La-Ni-Sn compound LaNi5Sn2 (space group Immm, no. 71) | DFT-r2SCAN | (ρλ)_max (worst transport axis): 17.9 ×10⁻¹⁶ Ω m²